First-principles data

Ca3HfZr2N6 [C2/m, No. 12], Ge on the N site (next to 3 Ca, 2 Hf and 1 Zr), 1 in every 18 substituted
functional: r2SCAN
substitution energy E_sub: 6.3 eV

B2 PdCu [Pm-3m, No. 221], Re on the Pd site, 1 in every 16 substituted
functional: MACE-MPA-0 (machine-learned potential)
substitution energy E_sub: 2.0 eV

Y2CN2O2 [P63/mmc, No. 194], B on the C site, 1 in every 6 substituted
functional: SevenNet-l3i5 (machine-learned potential)
substitution energy E_sub: 0.2 eV

MgFe2O4 (magnesium ferrite) [P2/m, No. 10], Ru on the Fe site, 1 in every 8 substituted
functional: WC
remark: doubtful: it includes the strain energy of another functional's geometry
substitution energy E_sub: 3.0 eV